## SiO2 (amorphous, free surface OH: 1.4 nm⁻²), etch step (*O)3Si(OH) + HF(g) → (*O)3SiF + H2O(g) (HF replacing OH), initial d(Si-O) = 1.62, 1.64, 1.64, 1.66 Å at the reacting Si, 1.62 Å bond broken, cell area 1.45 nm²
RPBE//r²SCAN+rVV10 results
remark: not checked against measurements; one patch of a glass that a learned potential made; one site of one small amorphous model; the surface is metastable, as it has a lower form
E_ads of the reactant (negative if bound): -0.18 eV

## GaAs (001) (clean, c(4x4) beta reconstruction), reaction H2Se(g) → SeH* + H* (dissociative adsorption) at the two atoms of one dimer (bare As and bare As), the block's central dimer, A_cell = 1.28 nm²
rev-vdW-DF2//r²SCAN+rVV10 results
remark: not checked against measurements
reactant adsorption energy (negative if bound): -0.21 eV
product energy referenced to the separated reactants: 0.55 eV

## Si0.5Ge0.5(100)-(2×1) slab whose dimer atoms each carry one H, reaction Si-H* + Ti(NMe2)4 → Si-Ti(NMe2)3* + HNMe2 (ligand exchange on a hydrogen-ended surface), A = 1.22 nm² per surface cell
ωB97M-V//r²SCAN+rVV10 results
remark: not checked against measurements; one random arrangement of the alloy
reactant adsorption energy (negative if bound): -0.76 eV
reaction energy with both reactants and products at infinite separation: -0.21 eV
energy change from separated reactants to products still adsorbed on the surface: -0.30 eV
energy needed to release the adsorbed product into the gas phase: 0.09 eV

## H-saturated Si(100)-2×1 (two H per dimer, one on each Si), reaction Si-H* + Si3H8 → Si-SiH2(SiH3)* + SiH4 (ligand exchange on a hydrogen-ended surface), in-plane supercell area of 1.18 nm²
HSE06-D3(BJ)//r²SCAN+rVV10 results
remark: not checked against measurements
E_ads before reaction (negative = bound): -0.67 eV
E_rxn (non-interacting reactants to non-interacting products): -0.54 eV
relative energy of the adsorbed product state before desorption (separated reactants = 0): -0.79 eV
energy change on desorption of the product molecule (adsorbed → gas): 0.25 eV

## β-phase Si3N4 (10-10) surface functionalized with NH2 at 4.5 groups/nm² and NH at 4.5 groups/nm², etch step (*N)2SiF2 + HF(g) → (*N)SiF3 + *NH (HF breaking the Si-N back bond; once the site has reacted with 1 HF), simulation cell of 1.32 nm²
rev-vdW-DF2//r²SCAN+rVV10 results
remark: not checked against measurements
E_ads of the reactant (negative if bound): -0.89 eV
relative energy of the product (separated reactants = 0): -0.92 eV

## bare monoclinic HfO2(-111), reaction ZnEt2 → ZnEt* + Et* (dissociative adsorption), 1.31 nm² cell
rev-vdW-DF2//r²SCAN+rVV10 results
remark: not checked against measurements
E_ads before reaction (negative = bound): -1.17 eV
final-state energy referenced to the separated reactants: -0.68 eV
ΔE_r (separated reactants → product) at the best site found: -0.90 eV

## Ge(111), with one H on each top Ge atom, etch step (*Ge)Ge(OH)3 + HF(g) → *GeH + GeF(OH)3(g) (HF breaking the last Ge-Ge back bond), 1.25 nm² cell
HSE06-D3(BJ)//r²SCAN+rVV10 with a ωB97M-V cluster correction results
remark: not checked against measurements
E_ads of the reactant (negative if bound): -0.55 eV
E_rxn (non-interacting products minus non-interacting reactants): 0.16 eV
relative energy of the adsorbed product state (separated reactants = 0): -0.14 eV
energy required to desorb the volatile reaction product: 0.30 eV

## uncovered (110) surface of SnO2 in the rutile structure, ligand transfer O* + TiF4 → O-TiF3* + F*, which hands F to a top Sn atom (originally bonded to 5 O), surface area of 1.29 nm² per cell
ωB97M-V//r²SCAN+rVV10 results
remark: not checked against measurements; sensitive to the slab's thickness
reactant adsorption energy before reaction (negative means binding): -2.25 eV
energy of reaction, separated reactants to product: -2.21 eV

## H-passivated AlN(000-1), reaction Mg(C5H5)2(g) + H* → MgC5H5* + C5H6(g) (exchange with a surface group; the molecule's C atom bonds to the surface group's H atom, and the rest of the molecule stays on the surface) at a surface N atom, θ(H) = 3/4, in-plane cell area 1.00 nm²
ωB97M-V//r²SCAN+rVV10 results
remark: not checked against measurements
reactant adsorption energy (negative if bound): -1.09 eV
energy change from separated reactants to products still adsorbed on the surface: -0.76 eV
energy needed to release the adsorbed product into the gas phase: 0.66 eV

## otherwise H-terminated diamond (110) surface, reaction H(g) + SiH3* → SiH2* + H2(g) (abstraction by a radical) at a surface C atom, next to an H-covered C atom, in-plane cell area 1.07 nm²
ωB97M-V//r²SCAN+rVV10 results
remark: not checked against measurements
reactant adsorption energy (negative if bound): 0.07 eV
reaction energy with both reactants and products at infinite separation: -0.65 eV
energy change from separated reactants to products still adsorbed on the surface: -0.73 eV
energy needed to release the adsorbed product into the gas phase: 0.07 eV

## hydroxylated TiO2 (anatase) (001), 4.7 terminal OH/nm^2, reaction O-H* + TiCp2Me2 → O-Ti(C5H5)2Me* + CH4 (first ligand exchange), A = 1.28 nm² per surface cell
RPBE//r²SCAN+rVV10 results
remark: not checked against measurements
reactant adsorption energy (negative if bound): 0.22 eV
reaction energy with both reactants and products at infinite separation: -1.22 eV
energy change from separated reactants to products still adsorbed on the surface: -1.11 eV
energy needed to release the adsorbed product into the gas phase: -0.11 eV

## (001) surface of SnF4, ligand transfer F* + Hacac → acac* + HF, which hands acac to a top Sn atom (originally bonded to 6 F), surface area of 1.65 nm² per cell
ωB97M-V//r²SCAN+rVV10 results
remark: not checked against measurements
reactant adsorption energy before reaction (negative means binding): -1.53 eV
energy of the separated products relative to the separated reactants: -0.68 eV

## bare titanium (0001) facet, etch step CH3Cl(g) → CH3 (on 3 Ti) + Cl (on 3 Ti) (CH3Cl breaking its C-Cl bond), surface area of 1.19 nm² per cell
rev-vdW-DF2//r²SCAN+rVV10 results
remark: not checked against measurements; its electronic state is in doubt; r2SCAN+rVV10's magnetism here may be an artefact
reactant adsorption energy before reaction (negative means binding): -0.62 eV
energy of reaction, separated reactants to product: -4.23 eV

## otherwise H-terminated GaN(0001), reaction H2O(g) + CH3* → OH* + CH4(g) (exchange with a surface group; the molecule's H atom bonds to the surface group's C atom, and the rest of the molecule stays on the surface) at a surface Ga atom, 0.75 ML H coverage, H on an adjacent Ga, 1.05 nm² surface cell
ωB97M-V//r²SCAN+rVV10 results
remark: not checked against measurements
reactant adsorption energy (negative if bound): -1.39 eV
reaction energy with both reactants and products at infinite separation: -0.55 eV
energy change from separated reactants to products still adsorbed on the surface: -0.96 eV
energy needed to release the adsorbed product into the gas phase: 0.41 eV

## (0001) surface of LaF3, ligand transfer F* + Al(NMe2)3 → NMe2* + AlF(NMe2)2, which hands NMe2 to a top La atom (originally bonded to 9 F), surface area of 1.33 nm² per cell
rev-vdW-DF2//r²SCAN+rVV10 results
remark: not checked against measurements
reactant adsorption energy before reaction (negative means binding): -1.79 eV
energy of the separated products relative to the separated reactants: 0.65 eV
reaction energy with products still adsorbed, relative to the separated reactants: -0.12 eV
energy of the desorbed gaseous product relative to its adsorbed state: 0.77 eV